Computed values

We ran r2SCAN meta-GGA on an O atom (bonded to 1 In, 2 Ga and 1 Zn; 2.68 Å from the defect) at an O vacancy holding one H (charge +1; as H on metal; the missing O was bonded to 2 In and 2 Zn; nearest metals Zn at 1.7 Å, Zn at 2.0 Å, In at 2.1 Å, In at 3.0 Å and In at 3.5 Å) in non-crystalline InGaZnO$_{4}$ formed by cooling at 270 kelvin per picosecond (remark: such values missed their lab check; a learned potential made the glass) and found that its ¹⁷O quadrupolar coupling constant C_Q is 3.85 MHz and its η (EFG) is 0.25.